Computed values

Calculations on the reaction NbF2* + H* → NbF* + HF* on Si-terminated NbSi2(10-12) with rev-vdW-DF2 (remark: the saddle is only one stage's, and another may be higher; DFT didn't follow the whole path; the saddle is mainly another motion than the bond's breaking) yield a length of the breaking Nb-F bond in the transition state of 2.51 Å, a forming F-H bond distance at the TS of 0.96 Å, a rigid-slab imaginary frequency at the first-order saddle point, given as a positive number of 50 1/cm, a net Bader charge of the adsorbate at the transition state of 0.63 e and a ΔE_ZPE‡ for the forward reaction of 0.05 eV.